DFT results

[r²SCAN] TaO2 in Fm-3m, at 6 gigapascals (remark: doubtful: it includes the strain energy of another functional's geometry): enthalpy relative to the rutile structure = 237.2 meV/atom